Simulation summary

[GGA-PBEsol] MnAg2SiS3Se (Cm) (remark: doubtful): effective mass of electrons = 1.59 m_0
[SOGGA] Hg3NBr3 (Pm): effective mass of electrons = 0.17 m_0
[GGA-PBEsol] Ag2KPSe4 (I-42m) (remark: doubtful: the gap is so narrow that the bands may be inverted): effective mass of electrons = 0.15 m_0
[r2SCAN meta-GGA] ordered Ga0.2Al0.8Sb (I-4m2): effective mass of electrons = 0.17 m_0